Simulation summary

amorphous Ga-Zn oxide (Ga:Zn = 2:1), O atom (bonded to 1 Ga and 3 Zn; 3.70 Å from the defect) at an O vacancy (charge 0; the missing O was bonded to 2 Ga and 1 Zn; nearest metals Ga at 1.7 Å, Zn at 1.7 Å, Ga at 2.4 Å, Ga at 3.2 Å and Ga at 3.5 Å)
functional: r2SCAN
remark: such values missed their lab check; a learned potential made the glass
quadrupole coupling C_Q of ¹⁷O: -1.91 MHz
field-gradient asymmetry η: 0.38

amorphous mixed oxide of indium, gallium and zinc in the atomic proportions 3:2:1, O atom (bonded to 2 In and 1 Ga; to 3 In and 1 Ga without the defect; 3.22 Å from the defect) at an O vacancy (charge +2; the missing O was bonded to 2 In and 1 Ga; nearest metals Ga at 2.3 Å, In at 2.5 Å, In at 2.6 Å, Zn at 2.9 Å and In at 3.1 Å)
functional: r2SCAN
remark: such values missed their lab check; a learned potential made the glass
quadrupole coupling C_Q of ¹⁷O: 4.55 MHz
field-gradient asymmetry η: 0.44

amorphous In-Ga-Zn oxide (In:Ga:Zn = 2:1:2), O atom (bonded to 1 In, 2 Ga and 1 Zn; 3.33 Å from the defect) at an O vacancy (charge +2; the missing O was bonded to 2 In and 1 Ga; nearest metals Ga at 2.0 Å, In at 2.4 Å, In at 2.4 Å, Zn at 3.1 Å and Ga at 3.3 Å)
functional: r2SCAN
remark: such values missed their lab check; a learned potential made the glass
quadrupole coupling C_Q of ¹⁷O: 1.26 MHz
field-gradient asymmetry η: 0.33

non-crystalline In-Zn oxide of metal composition In:Zn = 1:3, O atom (bonded to 4 Zn; 2.97 Å from the defect) at an O vacancy (charge 0; the missing O was bonded to 4 Zn; nearest metals Zn at 1.2 Å, Zn at 1.5 Å, Zn at 2.6 Å, Zn at 3.0 Å and Zn at 3.0 Å)
functional: HSE06 on r2SCAN geometries
remark: such values missed their lab check; a learned potential made the glass; it may ionize in a larger cell; includes a lasting rearrangement of the glass
quadrupole coupling C_Q of ¹⁷O: -2.40 MHz

amorphous mixed oxide of indium, gallium and zinc in the atomic proportions 1:3:6, O atom (bonded to 1 In, 1 Ga and 2 Zn at 1.90 to 2.28 Å), melt-quench model no. 5, without defects
functional: HSE06 on r2SCAN geometries
remark: such values missed their lab check; a learned potential made the glass
quadrupole coupling C_Q of ¹⁷O: -2.07 MHz

non-crystalline In-Ga oxide of metal composition In:Ga = 2:1, O atom (bonded to 4 In; 3.82 Å from the defect) at interstitial H (charge +1; as a hydroxyl; nearest metals In at 2.5 Å, In at 2.5 Å, In at 2.6 Å, In at 2.9 Å and Ga at 3.0 Å)
functional: HSE06 on r2SCAN geometries
remark: such values missed their lab check; a learned potential made the glass
quadrupole coupling C_Q of ¹⁷O: 4.67 MHz

amorphous mixed oxide of indium, gallium and zinc in the atomic proportions 1:1:2, O atom (bonded to 4 Zn; 2.87 Å from the defect) at an O vacancy holding two H (charge 0; as two H on metals; the missing O was bonded to 1 In, 1 Ga and 2 Zn; nearest metals In at 2.1 Å, Zn at 2.1 Å, Zn at 2.1 Å, Ga at 2.5 Å and Zn at 3.4 Å)
functional: HSE06 on r2SCAN geometries
remark: such values missed their lab check; a learned potential made the glass
quadrupole coupling C_Q of ¹⁷O: 2.34 MHz

non-crystalline In-Zn oxide of metal composition In:Zn = 1:2, O atom (bonded to 3 In and 1 Zn; 3.39 Å from the defect) at an O vacancy with two H 4.1 and 4.2 Å away (charge 0; as two H on metals; the missing O was bonded to 4 In; the metals nearest to the vacant site are In at 2.3 Å, In at 2.6 Å, In at 2.6 Å, In at 2.8 Å and Zn at 3.0 Å)
functional: HSE06 on r2SCAN geometries
remark: such values missed their lab check; a learned potential made the glass
quadrupole coupling C_Q of ¹⁷O: 2.47 MHz

amorphous mixed oxide of indium, gallium and zinc in the atomic proportions 1:4:1, O atom (of a hydroxyl; neighbours Ga at 1.91 Å (which has 5 O), In at 2.22 Å (5 O), Ga at 2.30 Å (5 O); H at 1.022 Å; 1.02 Å from the defect) at interstitial H (charge +1; as a hydroxyl; nearest metals Ga at 2.3 Å, In at 2.5 Å, In at 2.5 Å, Ga at 2.6 Å and Ga at 2.8 Å)
functional: HSE06 on r2SCAN geometries
remark: such values missed their lab check; a learned potential made the glass; the sign means little, as η is near 1
quadrupole coupling C_Q of ¹⁷O: 3.20 MHz
field-gradient asymmetry η: 0.75

amorphous mixed oxide of indium, gallium and zinc in the atomic proportions 3:1:1, O atom (bonded to 3 In and 1 Zn; 2.66 Å from the defect) at an O vacancy holding one H (charge +1; as H on metal; the missing O was bonded to 3 In and 1 Zn; nearest metals In at 2.1 Å, In at 2.2 Å, Zn at 2.6 Å, In at 2.7 Å and Zn at 2.9 Å)
functional: LAK on r2SCAN geometries
remark: such values missed their lab check; a learned potential made the glass
quadrupole coupling C_Q of ¹⁷O: -1.02 MHz

amorphous In-Ga oxide (In:Ga = 1:5), O atom (bonded to 1 In and 2 Ga; 3.91 Å from the defect) at an O vacancy (charge +2; the missing O was bonded to 3 Ga; nearest metals Ga at 1.4 Å, Ga at 2.2 Å, Ga at 2.4 Å, Ga at 3.4 Å and Ga at 3.5 Å)
functional: HSE06 on r2SCAN geometries
remark: such values missed their lab check; a learned potential made the glass; the structure isn't a minimum in HSE06; includes a lasting rearrangement of the glass
quadrupole coupling C_Q of ¹⁷O: 5.37 MHz

amorphous mixed oxide of indium, gallium and zinc in the atomic proportions 1:2:1, O atom (of a hydroxyl; neighbours Zn at 1.93 Å (which has 6 O), Zn at 2.02 Å (5 O); H at 0.967 Å; 0.97 Å from the defect) at interstitial H (charge -1; as a hydroxyl; nearest metals Zn at 2.3 Å, Zn at 2.4 Å, Zn at 2.6 Å, Ga at 2.8 Å and Ga at 3.5 Å)
functional: LAK on r2SCAN geometries
remark: such values missed their lab check; a learned potential made the glass; metals trap two of the electrons, and in HSE06 such forms are almost never as stable as charge +1; includes a lasting rearrangement of the glass
quadrupole coupling C_Q of ¹⁷O: -7.79 MHz
field-gradient asymmetry η: 0.62

non-crystalline In-Ga oxide of metal composition In:Ga = 1:2, O atom (bonded to 1 In and 2 Ga at 1.90 to 2.07 Å), melt-quench model no. 8, without defects
functional: r2SCAN
remark: such values missed their lab check; a learned potential made the glass
quadrupole coupling C_Q of ¹⁷O: 4.23 MHz
field-gradient asymmetry η: 0.61

amorphous In-Zn oxide (In:Zn = 1:5), O atom (bonded to 1 In and 3 Zn; 3.09 Å from the defect) at interstitial H (charge -1; as H on metal; nearest metals Zn at 1.6 Å, Zn at 1.9 Å, Zn at 2.1 Å, Zn at 3.0 Å and Zn at 3.1 Å)
functional: LAK on r2SCAN geometries
remark: such values missed their lab check; a learned potential made the glass; usually not the lowest form at this charge
quadrupole coupling C_Q of ¹⁷O: -2.53 MHz

non-crystalline In-Zn oxide of metal composition In:Zn = 5:1, O atom (bonded to 3 In; 3.96 Å from the defect) at interstitial H (charge +1; as a hydroxyl; nearest metals In at 2.6 Å, In at 2.6 Å, In at 2.6 Å, In at 2.8 Å and In at 3.4 Å)
functional: HSE06 on r2SCAN geometries
remark: such values missed their lab check; a learned potential made the glass
quadrupole coupling C_Q of ¹⁷O: 5.62 MHz

amorphous Ga-Zn oxide (Ga:Zn = 1:1), O atom (bonded to 3 Ga; 3.72 Å from the defect) at interstitial H (charge +1; as a hydroxyl; nearest metals Zn at 2.4 Å, Ga at 2.4 Å, Zn at 2.4 Å, Ga at 2.6 Å and Zn at 3.0 Å)
functional: LAK on r2SCAN geometries
remark: such values missed their lab check; a learned potential made the glass
quadrupole coupling C_Q of ¹⁷O: 5.02 MHz

amorphous form of InGaZnO4, O atom (bonded to 1 In, 1 Ga and 1 Zn; 2.69 Å from the defect) at an O vacancy holding one H (charge -1; as H on metal; the missing O was bonded to 2 In and 1 Zn; nearest metals In at 1.8 Å, In at 1.9 Å, Zn at 2.2 Å, Ga at 2.8 Å and Ga at 3.0 Å)
functional: r2SCAN
remark: such values missed their lab check; a learned potential made the glass; the structure isn't a minimum in HSE06; it may ionize in a larger cell; metals trap two of the electrons, and in HSE06 such forms are almost never as stable as charge +1
quadrupole coupling C_Q of ¹⁷O: 3.87 MHz
field-gradient asymmetry η: 0.35

amorphous mixed oxide of indium, gallium and zinc in the atomic proportions 5:1:3, O atom (bonded to 3 In and 1 Zn; 3.12 Å from the defect) at an O vacancy holding one H (charge +1; as H on metal; the missing O was bonded to 2 In and 2 Zn; nearest metals Zn at 1.8 Å, In at 2.2 Å, In at 2.2 Å, Zn at 2.9 Å and Zn at 3.5 Å)
functional: HSE06 on r2SCAN geometries
remark: such values missed their lab check; a learned potential made the glass
quadrupole coupling C_Q of ¹⁷O: -1.77 MHz

non-crystalline In-Zn oxide of metal composition In:Zn = 1:1, O atom (bonded to 2 In and 2 Zn; to 1 In and 2 Zn without the defect; 2.86 Å from the defect) at interstitial H (charge -1; as H on metal; nearest metals In at 1.8 Å, In at 1.9 Å, Zn at 2.9 Å, Zn at 3.0 Å and Zn at 3.2 Å)
functional: r2SCAN
remark: such values missed their lab check; a learned potential made the glass; usually not the lowest form at this charge
quadrupole coupling C_Q of ¹⁷O: -1.26 MHz
field-gradient asymmetry η: 0.58

non-crystalline In-Ga oxide of metal composition In:Ga = 3:1, O atom (bonded to 4 In; 2.74 Å from the defect) at an O vacancy holding two H (charge 0; as two H on metals; the missing O was bonded to 3 In and 1 Ga; nearest metals In at 2.1 Å, Ga at 2.2 Å, In at 2.3 Å, In at 2.4 Å and In at 3.3 Å)
functional: LAK on r2SCAN geometries
remark: such values missed their lab check; a learned potential made the glass
quadrupole coupling C_Q of ¹⁷O: 1.96 MHz

non-crystalline In-Zn oxide of metal composition In:Zn = 2:1, O atom (bonded to 3 In and 1 Zn; 3.12 Å from the defect) at an O vacancy holding one H (charge +1; as H on metal; the missing O was bonded to 3 In and 1 Zn; nearest metals In at 2.1 Å, In at 2.2 Å, In at 2.5 Å, Zn at 2.7 Å and In at 3.6 Å)
functional: LAK on r2SCAN geometries
remark: such values missed their lab check; a learned potential made the glass; includes a lasting rearrangement of the glass
quadrupole coupling C_Q of ¹⁷O: -1.30 MHz

amorphous mixed oxide of indium, gallium and zinc in the atomic proportions 5:1:6, O atom (bonded to 1 In and 3 Zn at 1.94 to 2.22 Å), melt-quench model no. 5, without defects
functional: HSE06 on r2SCAN geometries
remark: such values missed their lab check; a learned potential made the glass
quadrupole coupling C_Q of ¹⁷O: 1.36 MHz

amorphous form of Ga2O3, O atom (bonded to 3 Ga; 2.63 Å from the defect) at an O vacancy holding one H (charge +1; as H on metal; the missing O was bonded to 3 Ga; nearest metals Ga at 1.7 Å, Ga at 1.9 Å, Ga at 2.3 Å, Ga at 3.0 Å and Ga at 3.7 Å)
functional: LAK on r2SCAN geometries
remark: such values missed their lab check; a learned potential made the glass
quadrupole coupling C_Q of ¹⁷O: 5.41 MHz

amorphous mixed oxide of indium, gallium and zinc in the atomic proportions 2:1:1, O atom (bonded to 4 In at 2.07 to 2.33 Å), melt-quench model no. 8, without defects
functional: HSE06 on r2SCAN geometries
remark: such values missed their lab check; a learned potential made the glass; the sign means little, as η is near 1
quadrupole coupling C_Q of ¹⁷O: -1.28 MHz

amorphous In-Ga-Zn oxide (In:Ga:Zn = 4:1:1), O atom (bonded to 2 In and 1 Ga; 3.83 Å from the defect) at an O vacancy holding one H (charge -1; as H on metal; the missing O was bonded to 1 In and 2 Ga; nearest metals Ga at 1.6 Å, In at 1.7 Å, Ga at 2.1 Å, In at 3.5 Å and In at 3.6 Å)
functional: HSE06 on r2SCAN geometries
remark: such values missed their lab check; a learned potential made the glass; it may ionize in a larger cell; metals trap two of the electrons, and in HSE06 such forms are almost never as stable as charge +1
quadrupole coupling C_Q of ¹⁷O: 5.22 MHz

amorphous form of In2O3, O atom (bonded to 4 In at 2.10 to 2.32 Å), melt-quench model no. 5, without defects
functional: HSE06 on r2SCAN geometries
remark: such values missed their lab check; a learned potential made the glass
quadrupole coupling C_Q of ¹⁷O: 3.04 MHz

amorphous mixed oxide of indium, gallium and zinc in the atomic proportions 2:3:1, O atom (bonded to 2 In and 1 Ga; 3.27 Å from the defect) at an O vacancy holding one H (charge -1; as H on metal; the missing O was bonded to 1 In, 2 Ga and 1 Zn; nearest metals In at 1.6 Å, Ga at 2.0 Å, Ga at 2.1 Å, Zn at 2.7 Å and Ga at 3.5 Å)
functional: r2SCAN
remark: such values missed their lab check; a learned potential made the glass; it may ionize in a larger cell; metals trap two of the electrons, and in HSE06 such forms are almost never as stable as charge +1
quadrupole coupling C_Q of ¹⁷O: 4.49 MHz
field-gradient asymmetry η: 0.54

amorphous Ga-Zn oxide (Ga:Zn = 5:1), O atom (bonded to 4 Ga; 3.58 Å from the defect) at interstitial H (charge -1; as a hydroxyl; nearest metals Ga at 2.4 Å, Ga at 2.5 Å, Ga at 2.8 Å, Ga at 3.0 Å and Ga at 3.2 Å)
functional: r2SCAN
remark: such values missed their lab check; a learned potential made the glass; metals trap two of the electrons; includes a lasting rearrangement of the glass
quadrupole coupling C_Q of ¹⁷O: -1.62 MHz
field-gradient asymmetry η: 0.58

non-crystalline In-Ga oxide of metal composition In:Ga = 1:1, O atom (bonded to 1 In and 2 Ga; 2.64 Å from the defect) at interstitial H (charge -1; as H on metal; nearest metals Ga at 1.8 Å, In at 1.9 Å, In at 3.0 Å, In at 3.6 Å and In at 3.7 Å)
functional: LAK on r2SCAN geometries
remark: such values missed their lab check; a learned potential made the glass; usually not the lowest form at this charge; includes a lasting rearrangement of the glass
quadrupole coupling C_Q of ¹⁷O: 4.79 MHz

amorphous mixed oxide of indium, gallium and zinc in the atomic proportions 1:3:2, O atom (bonded to 1 In and 2 Zn; to 2 In and 2 Zn without the defect; 3.48 Å from the defect) at interstitial H (charge -1; as a hydroxyl; nearest metals Zn at 2.6 Å, Zn at 2.7 Å, Ga at 2.7 Å, In at 2.8 Å and Ga at 2.9 Å)
functional: HSE06 on r2SCAN geometries
remark: such values missed their lab check; a learned potential made the glass; metals trap two of the electrons, and in HSE06 such forms are almost never as stable as charge +1; the sign means little, as η is near 1
quadrupole coupling C_Q of ¹⁷O: 2.06 MHz

amorphous In-Ga-Zn oxide (In:Ga:Zn = 2:1:3), O atom (bonded to 3 In and 1 Ga; 2.76 Å from the defect) at interstitial H (charge -1; as a hydroxyl; nearest metals Zn at 2.4 Å, Ga at 2.4 Å, In at 2.6 Å, In at 2.8 Å and Zn at 3.0 Å)
functional: r2SCAN
remark: such values missed their lab check; a learned potential made the glass; metals trap two of the electrons, and in HSE06 such forms are almost never as stable as charge +1
quadrupole coupling C_Q of ¹⁷O: -3.11 MHz
field-gradient asymmetry η: 0.83

non-crystalline Ga-Zn oxide of metal composition Ga:Zn = 1:5, O atom (bonded to 4 Zn; 1.84 Å from the defect) at interstitial H (charge +1; as a hydroxyl; nearest metals Zn at 2.4 Å, Zn at 2.4 Å, Zn at 2.5 Å, Zn at 2.5 Å and Zn at 2.7 Å)
functional: r2SCAN
remark: such values missed their lab check; a learned potential made the glass
quadrupole coupling C_Q of ¹⁷O: 2.51 MHz
field-gradient asymmetry η: 0.51